Computed values

compound  space group  case  theory  remark  energy per atom referenced to the I4̄ atomic arrangement [meV atom⁻¹]
Al₄Si₂SeS  I4̄2m, tetragonal  -  PBE0  doubtful: it includes the strain energy of another functional's geometry  10.97
LiGaSnSe4  Aem2  -  vdW-DF-cx  doubtful: it includes the strain energy of another functional's geometry  42.33
ZnGa₂Po₄  Ama2, orthorhombic  -  PBEsol  -  11.88
MgAl₂Se₄  Aem2, orthorhombic  -  LDA  doubtful: it includes the strain energy of another functional's geometry  18.30
Ag₂MnGaSe₄  Aem2, orthorhombic  -  TM  doubtful: it includes the strain energy of another functional's geometry  17.56
CdHgZn₂S₄  Fmm2, orthorhombic  -  PBEsol  -  10.67
CuAgGa₂Se₄  Aem2, orthorhombic  -  HSE06  doubtful: it includes the strain energy of another functional's geometry  43.96
Na₂AgBiS₄  P4̄2c, tetragonal  P4̄ site ordering, fraction of unlike pairs = 67%  AM05  doubtful: it includes the strain energy of another functional's geometry  36.73
BeZnGe2N4  Aem2  -  HSE06  -  53.32
CdSnZn2Te4  Ama2  -  HSE06  doubtful: it includes the strain energy of another functional's geometry  4.864
Cu₂ZnGeTe₄  Aem2, orthorhombic  -  HSE12s  doubtful: it includes the strain energy of another functional's geometry  68.44
MgCdGe₂As₄  C2, monoclinic  ordered, space group C2  r2SCAN+D3(BJ)  doubtful: it includes the strain energy of another functional's geometry  1.021
LiCuAlGaSe₄  Ama2, orthorhombic  -  HSE06  doubtful: it includes the strain energy of another functional's geometry  1.887
Ag₂GaBSe₄  Ama2, orthorhombic  -  r²SCAN  doubtful: it includes the strain energy of another functional's geometry  74.92
Ag2CuNTe4  P-421m  -  WC  doubtful: it includes the strain energy of another functional's geometry  4.653
BaAgPO₄  P4̄2₁m, tetragonal  -  LDA  doubtful: it includes the strain energy of another functional's geometry  68.20
Ag2CuInS4  Aem2  -  HSE06  doubtful: it includes the strain energy of another functional's geometry  3.644
MgHgSi₂As₄  Ama2, orthorhombic  -  LDA  doubtful: it includes the strain energy of another functional's geometry  84.67
Ag₂InSbSe₄  Aem2, orthorhombic  -  HSE06  -  -25.16
AgLiIn2Te4  Fmm2  -  AM05  doubtful: it includes the strain energy of another functional's geometry  8.275
BeCu2SnSe4  Aem2  -  HSE06  doubtful: it includes the strain energy of another functional's geometry  88.38
MgAg₂GeSe₄  Fmm2, orthorhombic  -  BLYP  doubtful: it includes the strain energy of another functional's geometry  19.45
Cd₂GeSe₄  Fmm2, orthorhombic  -  r²SCAN  -  0.331
SnGe₂C₄Si  Ama2, orthorhombic  -  r²SCAN  -  27.07